InGaZnO4 in a low-density amorphous state at 5.53 g/cm³, In atom (bonded to 6 O at 2.06 to 2.30 Å), no defects, quench #8
functional: LAK on r²SCAN geometries
remark: such values missed their lab check, which had only other elements; a learned potential made the glass
quadrupole coupling C_Q of ¹¹⁵In: -204 MHz